DFT results

wurtzite cadmium(II) selenide, (0001) plane strained biaxially by +1.6% by PET-MAD-S 1.6 (machine-learned potential) → lowest zone-centre optic mode frequency (negative when imaginary) 35.91 cm⁻¹
HgCdSe2 (Pmn21) by Stillinger-Weber (force field) → lowest zone-centre optic mode frequency (negative when imaginary) 53.07 cm⁻¹
FeCrB2 (I41md) by SevenNet-l3i5 (machine-learned potential) → lowest zone-centre optic mode frequency (negative when imaginary) 138.8 cm⁻¹
LiFe3 (Pm-3m) by PET-OMat-S (machine-learned potential) → lowest zone-centre optic mode frequency (negative when imaginary) 217.5 cm⁻¹
Al2TiYO6 (I-42m) by SevenNet-l3i5 (machine-learned potential) → lowest zone-centre optic mode frequency (negative when imaginary) -262.1 cm⁻¹
wurtzite beryllium monoxide (P63mc), +2.4% (10-10) biaxial strain, out-of-plane dimension fixed by DFT (PBEsol) → lowest zone-centre optic mode frequency (negative when imaginary) 316.2 cm⁻¹
HgSrPBr (Pmm2), uniaxially strained by +2% along [001] by PET-OMAD-S+D3(BJ) (machine-learned potential) → lowest zone-centre optic mode frequency (negative when imaginary) 53.82 cm⁻¹
CoSe (cobalt monoselenide) (P63/mmc), external pressure of 8 GPa by vdW-DF-C09 → lowest zone-centre optic mode frequency (negative when imaginary) 124.2 cm⁻¹